DFT results

Crystal  Functional  Remark  Computed binding energy of the exciton associated with the optical gap [eV]
cubic barium metastannate  the Wannier-Mott model (on r2SCAN's masses and permittivity)  by the Wannier-Mott model  0.11
hexagonal gallium monosulfide  the Wannier-Mott model (on r2SCAN's masses and permittivity)  by the Wannier-Mott model  0.07